First-principles data

When monoclinic AgNiF₄ (P2₁/c) is calculated with DFT-HSE06, the calculated band gap is 2.15 eV.
When monoclinic NaAg₅F₆ (C2/m) is calculated with DFT-HSE06, the calculated band gap is 1.67 eV.
When tetragonal Tl₂FeF₅ (P4/mmm) is calculated with DFT-HSE06, the calculated band gap is 4.12 eV.
When orthorhombic Cs₄Pu₃O₁₀ (Amm2) is calculated with DFT-HSE06, the calculated band gap is 1.77 eV.
We ran DFT-HSE06 on triclinic C₃₆H₃₀Br₂MnO₂P₂ (P1) and found that its calculated band gap is 4.18 eV.
When Co3Si (phase not stated) is measured, the band gap is 0 eV (metallic, no gap). We ran DFT-r2SCAN on orthorhombic Co₃Si (Pnma) and found that its calculated band gap is 0.00 eV.
When tetragonal K₂CuZnF₆ (P4/mmm) is calculated with DFT-HSE06, the calculated band gap is 2.42 eV.
We ran DFT-HSE06 on CoNiAs6 (C2/m) and found that its calculated band gap is 0.00 eV.
We ran DFT-HSE06 on orthorhombic K₃B₃O₄(OH)₄·2H₂O (Cmc2₁) and found that its calculated band gap is 6.52 eV.
We ran DFT-r2SCAN on tetragonal BaAuAl₂Si (I4mm) and found that its calculated band gap is 0.00 eV.
When monoclinic RuS₃O₉ (Cc) is calculated with DFT-HSE06, the calculated band gap is 2.78 eV.
When tetragonal AgMnOSe (P4/nmm) is calculated with DFT-HSE06, the calculated band gap is 0.00 eV.